We ran PBEsol on r2SCAN+rVV10 geometries on a shorted capacitor of polar (Pca21) Hf0.5Zr0.5O2 (111) between Pt(111) electrodes (6 cation planes thick, ordered alloy, fcc Pt strained to fit the film, abrupt single-domain model, polarization counted from cubic fluorite, with 1/2 N added for each outermost cation at its top interface, polarized toward the top interface) (remark: not checked against measurements; an electrode reconstructed) and found that its out-of-plane electric field in the film (negative if it opposes the polarization) is -1.8 MV/cm. When Si-O scission of Si(CF3)(OH)2-OSiH3 by H2O in pure water, modelling a low-k film or a silane-derived monolayer (associative mechanism, in pure water, 3 extra water molecules treated explicitly) is calculated with r2SCAN-D4/SMD//B3LYP-D4 (remark: this method missed its lab check; the change with temperature is unreliable), the log10 of the Eyring rate per bond in s⁻¹ (80 °C, in pure water) is 5.7 and the log10 of the Eyring rate per bond in s⁻¹ (160 °C, in pure water) is 5.4. We ran G0W0@ωB97X-D3(BJ)//ωB97X-D3(BJ) on gaseous GaCl2(NMe3) (name: dichloro(trimethylamine)gallium) (remark: not checked against measurements) and found that its binding energy of occupied level 13 (counted from the highest, with levels of like energy grouped) is 15.3 eV, its binding energy of occupied level 14 (counted from the highest, with levels of like energy grouped) is 17.2 eV, its binding energy of occupied level 15 (counted from the highest, with levels of like energy grouped) is 17.8 eV, its binding energy of occupied level 16 (counted from the highest, with levels of like energy grouped) is 21.1 eV, its binding energy of occupied level 17 (counted from the highest, with levels of like energy grouped) is 23.7 eV and its binding energy of occupied level 18 (counted from the highest, with levels of like energy grouped) is 23.9 eV. We ran LAK on r2SCAN geometries on an O atom (bonded to 1 In and 2 Ga; 2.73 Å from the defect) at an O vacancy holding one H (charge +1; as H on metal; the missing O was bonded to 1 In and 2 Ga; nearest metals Ga at 1.9 Å, Ga at 2.5 Å, In at 2.6 Å, In at 2.9 Å and Ga at 3.6 Å) in amorphous InGaO_x (In/Ga = 2/1) (remark: such values missed their lab check; a learned potential made the glass) and found that its quadrupole coupling C_Q of ¹⁷O is 5.12 MHz.